r2SCAN meta-GGA predicts that P at the Σ5 symmetric tilt grain boundary on the (210) plane with [001] tilt axis in fcc Rh (lowest-energy site, one solute atom per 0.81 nm²) has a shortest P-Rh distance from the solute of 2.22 Å, a Bader charge of the P solute of 0.12 e and a Voronoi volume of the P solute of 11.1 Å³.
r2SCAN meta-GGA predicts that P_Al at the Σ3 (111)[1-10] STGB in CsCl-type RhAl (lowest-energy site, one solute atom per 0.61 nm²) has a shortest P-Rh distance from the solute of 2.37 Å, a shortest P-Al distance from the solute of 2.38 Å and a Voronoi volume of the P solute of 12.9 Å³.